First-principles data

amorphous InGaZnO₄ quenched at 3 K/ps, In atom (bonded to 6 O; 3.87 Å from the defect) at an O vacancy holding two H (charge +2; as one H on metal and a hydroxyl; the missing O was bonded to 2 In and 1 Ga; nearest metals Ga at 1.9 Å, In at 2.0 Å, In at 2.3 Å, Ga at 3.3 Å and Zn at 3.6 Å) by DFT (r2SCAN) (remark: not checked against measurements; a learned potential made the glass; without the cell's charged background, about 0.2 eV higher per unit of positive charge; with the core hole its sign may differ) -> initial-state indium 1s core-electron binding energy minus its mean value in the film without defects 0.21 eV, initial-state ΔBE(In 1s) vs. the same atom without the defect -0.04 eV